Computed values

At the HISS level, Hg on Ti's site in tetragonal SrTiO3 (I4/mcm) (net spin 0 μB at charge 0 and 1 μB at charge -1, in a metastable form at charge 0) (remark: one charge is never the lowest (negative U); depends on the cell's size; may include a distortion of the host itself) shows a generalized coordinate change ΔQ, charge states 0/-1 of 2.71 amu^½ Å and a peak atomic displacement for the 0/-1 charge-state pair of 0.23 Å.